Simulation summary

(211) Na₂S₃Sn₂ surface (I2₁3, #199) by r2SCAN → E_surf 0.33 J m-2
(12̄0) Ca₉Hg₁₁O₂₀ surface (P1̄, #2) by r2SCAN → E_surf 0.75 J m-2
(110) O₂PtSr surface (Pmmm, #47) by r2SCAN → E_surf 0.65 J m-2
(0001) O₁₅Sr₅Ta₄ surface (P3̄m1, #164) by r²SCAN+rVV10 → E_surf 1.13 J m-2